Calculated properties

compound	symmetry	system	theory	remark	result
monoclinic HfO2	P21/c	Nb on Hf's site next to Sr on Hf's site, charge -2, spin 1/2, about C1 symmetry, nucleus: Hf with 7 O at 2.04 to 2.25 Å, 3.55 Å from the atom with the most spin	r²SCAN on HSE06 geometries	-	integrated spin magnetization in the atom's Voronoi volume 0.002 electrons
CH3CH2OH* → CH2CH2OH* + H* on Ru(0001) at a p-cymene precoverage of 0.6 nm⁻²	-	1.59 nm² cell, cymene: p-cymene	r²SCAN+rVV10//rev-vdW-DF2	not checked against measurements	ΔrE for separately adsorbed species -0.20 eV
amorphous SiO2 with 1.4 free OH per nm²	-	etch step (*O)SiF3 + HF(g) + HF(g) → *OH + HF(g) + SiF4(g) (HF breaking the last Si-O back bond, with a second HF as the proton's relay; once the site has reacted with 2 HF), at the Si that starts bonded to F at 1.56, F at 1.57, F at 1.58 and O at 1.59 Å, whose 1.59 Å bond breaks, 1.45 nm² cell	rev-vdW-DF2//r²SCAN+rVV10	r2SCAN+rVV10 missed its lab check on barriers; a lower path may exist; one patch of a glass that a learned potential made; one site of one small amorphous model; the barrier may be largely the molecule's release from another site; the surface is metastable, as it has a lower form	Ea (from the adsorbed state) 1.32 eV; E(TS) − E(separated reactants) 0.12 eV; reverse activation energy relative to the adsorbed products 1.05 eV
β-Si3N4(0001) bearing 6.0 NH2 groups and 6.0 NH groups per nm²	-	reaction N-H* + WCl5 → N-WCl4* + HCl (first ligand exchange), cell cross-section 1.50 nm² parallel to the surface	RPBE//r²SCAN+rVV10	r2SCAN+rVV10 missed its lab check on barriers; a lower path may exist	ΔE‡ (largest minimum-to-saddle-point energy rise) 0.66 eV
O vacancy with 2 N in place of 2 O beside it near the interface of amorphous HfO2 on monolayer MoS2	-	depth in a-HfO2 = 1.1 Å, relative to interface 1	HSE06+D3(BJ)	one site in one model; shallow levels aren't counted; involves a charge at which two N have bonded as N2 or its anion; the defect moves or rebonds away from this site; includes a wider rearrangement of the stack	ground-state charge for an electron chemical potential at the VBM of monolayer MoS2 6 e; equilibrium charge state (EF at the 1L-MoS2 CBM) 0.00 e
Ru2Al3	I4/mmm	Ag migration by the vacancy mechanism, on Ru's site, paired with a vacancy of Ru	RPBE on r²SCAN geometries	the same calculation in r2SCAN missed its lab check; an upper bound	Q at fixed vacancy concentration 2.86 eV
AlN(10-10), with one OH on each top Al and one H on each top N, after replacing 6.5 OH per nm² by Br	-	reaction OH(surface) + 1/2 Br2(g) → Br(surface) + 1/2 O2(g) + 1/2 H2(g), 0.93 nm² cell	HSE06//r²SCAN+rVV10	not checked against measurements; the starting surface has a lower form	mean reaction energy between zero coverage and this coverage 2.25 eV
wurtzite gallium nitride	#186	sulfur–vacancy complex (S_N–V_N), μ_tot(q = +1) = 1 μB, μ_tot(q = 0) = 0 μB	DFT-HSE06	-	configuration coordinate displacement ΔQ for the +1/0 transition 2.62 amu^½ Å; largest atomic displacement between the +1 and 0 charge states 0.17 angstrom
baddeleyite (zirconia)	-	ruthenium-for-zirconium substitution (Ru_Zr), charge -1, spin 1/2, about C1 symmetry, nucleus: Zr with 7 O at 2.05 to 2.29 Å, 3.33 Å from the atom with the most spin	DD-PBE0 on HSE06 geometries	hardly checked against measurements for such a metal; the isotropic part is numerically unsure by about 3 MHz; the isotropic part lacks core polarization	isotropic hyperfine parameter a for zirconium-91 -8.42 MHz
4H-silicon carbide	-	boron–phosphorus complex (B_Si–P_Si), 4H polytype, charge 0, Cs symmetry, local vibrational mode: the 3rd highest of 3 found about its light atoms, in a phonon gap	RPBE at r²SCAN's lattice	its lab check passed, but had no case like this; the defect has a further local mode, which wasn't calculated	harmonic wavenumber 700 cm⁻¹
clean In0.5Ga0.5As(110)	-	surface Ga atom (bonded to 3 As, and to Cl of the adsorbate; 0.7 Å below the adsorbate-free surface's top heavy atom) beside intact adsorbed Cl2, areal coverage of 0.69 per square nanometer	r²SCAN+rVV10	the alloy is an ordered stand-in; at best metastable, as a reacted form is lower	length of the shortest gallium–arsenic bond 2.42 angstrom; largest bond length d(Ga–As) 2.60 angstrom; Ga–Cl bond length to the adsorbate 2.36 angstrom
bixbyite indium oxide	#206	zinc–fluorine complex (Zn_In–F_i), charge -1, spin 1/2, on the In site with 6 O at a mean 2.18 Å, about C1 symmetry, nucleus: In with 1 F at 2.15 Å and 6 O at 2.15 to 2.28 Å, 2.2 Å from the atom with the most spin	DFT-HSE06	the isotropic part lacks core polarization	principal ¹¹⁵In hyperfine coupling constant of smallest magnitude -69.6 MHz; A(¹¹⁵In) principal value (second largest in magnitude) -70.9 MHz; principal ¹¹⁵In hyperfine coupling constant of largest magnitude -73.8 MHz
TiO2 (anatase, 16 f.u.) with Ti partially replaced by 1 Ga and 1 Sb	-	unstressed, most stable arrangement identified, Pm space group	DD-PBE0 on r²SCAN+rVV10 geometries	not checked against measurements	calculated band gap Eg 3.72 eV
NH-decorated O vacancy near the interface of amorphous HfO2 on a WSe2 monolayer	-	depth in a-HfO2 = 2.0 Å, relative to interface 1	HSE06+D3(BJ)	one site in one model; one charge is only metastable; the glass itself may hold the carrier; the passivant doesn't stay bonded at the defect; this method missed its lab check	trap level Et(0/-2) measured from EV of the WSe2 monolayer 2.16 eV
Rh at the Σ17 (530)[001] symmetrical tilt grain boundary in body-centred cubic Mo	-	0.87 nm² per solute atom	RPBE	only its sign in r2SCAN was checked against measurements	solute-induced change in the work of separation per solute atom in the Rice-Wang model, lowest-energy site on either fracture surface (negative = embrittling) -0.23 eV
diffusion of the pair of substitutional Ta and a vacancy on Ni sites in bulk CsCl-type NiAl	-	-	RPBE	not checked against measurements	barrier to migration 2.37 eV
a-InGaZnO (In:Ga:Zn = 2:1:2)	-	In atom (bonded to 6 O; 2.22 Å from the defect) at an O vacancy holding one H (charge +1; as H on metal; the missing O was bonded to 3 In and 1 Zn; nearest metals In at 1.8 Å, Zn at 2.0 Å, In at 2.2 Å, Ga at 3.5 Å and Zn at 3.7 Å)	HSE06 on r²SCAN geometries	such values missed their lab check, which had only other elements; a learned potential made the glass; includes a lasting rearrangement of the glass	¹¹⁵In quadrupole coupling C_Q (eQV_zz/h) -159 MHz
sapphire (alumina)	-	zinc–zirconium complex (Zn_Al–Zr_Al), charge state -1, total spin 1/2, approximate point group C1	DFT-HSE06	-	total net spin on aluminum atoms 0.03 electrons; total net spin on oxygen atoms 0.26 electrons; total net spin on zinc atoms 0.01 electrons; total net spin on zirconium atoms 0.70 electrons
zirconium nitride	#225	uniaxial tension along [100] superimposed on a constant hydrostatic pressure of 8 GPa, other stress components relaxed, stress and strain relative to the hydrostatic state	DFT-r2SCAN	-	tensile stress (true) at 1% extension 5.40 GPa; tensile stress (true) at 2.5% extension 12.6 GPa; tensile stress (true) at 5% extension 22.2 GPa; tensile stress (true) at 7.5% extension 29.2 GPa
reactant complex (RC) for the abstraction MoO2F2(g) + SiCl3(g) → MoO2F(g) + SiCl3F(g)	-	spin multiplicity 2	ωB97X-D3(BJ)	-	Mo-F bond length (bond that breaks during the reaction) 1.87 angstrom; Mo-F Mayer bond order (bond broken by the reaction) 0.80; Si-F bond distance (bond that forms during the reaction) 2.94 angstrom; Mayer bond index of the Si-F bond that the reaction creates 0.00
short-circuited NiSi2(111)/Al0.86B0.14N(0001)/NiSi2(111) capacitor with a wurtzite film and Si-terminated electrodes	-	8 cation planes thick, ordered alloy with zigzag chains of the rarer cation, fluorite-type NiSi2 strained to fit the film, abrupt single-domain model, planes counted from the interface that the polarization points away from	r²SCAN+rVV10	not checked against measurements; the electrode is strained by up to 5.8%; an electrode reconstructed	g(EF) for cation layer 1 0.0057 per eV per cation; g(EF) for cation layer 2 0.00096 per eV per cation; g(EF) for cation layer 3 9e-05 per eV per cation; g(EF) for cation layer 4 1.5e-05 per eV per cation; g(EF) for cation layer 5 5.2e-05 per eV per cation; g(EF) for cation layer 6 0.00046 per eV per cation
Si(GeH3)(OH)2–GeH3 + H2O (aqueous Si–Ge cleavage, SiGe cluster model)	-	3 additional explicit water molecules, pure water, associative mechanism	ωB97M-V/C-PCM//B3LYP-D4	this method missed its lab check	ΔG‡(TS1) vs. separated reactants (Si–O formation, 25 °C) 58.4 kJ mol⁻¹; relative free energy ΔG of the adduct IM1 at 25 °C (separated reactants taken as zero) 54.6 kJ mol⁻¹; G_rel of transition state 2 (H transfer and Si–Ge bond rupture, 25 °C, zero at the isolated reactants) 77.4 kJ mol⁻¹